Simulation summary

Task: estimate the GGA-PBEsol result for a sheet of PdNb2S6.
Answer: N(E) within ~0.2 eV of EF 0.158 states/eV per atom